First-principles data

Formula, Symmetry, System, Theory, Calculated E_g [eV], experimental value
Au2CdSiSe4, I-4, -, DFT-PBE, 0.00, -
Sb2SeTe2, -, 2D sheet, r²SCAN+D3(BJ), 0.95, -
beta-GaN, -, +1.2% equibiaxial strain in (001), GW (G0W0@PBE), 2.76, "unstrained GaN (zincblende, F-43m): band gap = 3.3 eV (low temperature)"
Ta3Ge4Si2, C222, +1% uniaxial strain along [001], DFT-PBEsol, 0.00, -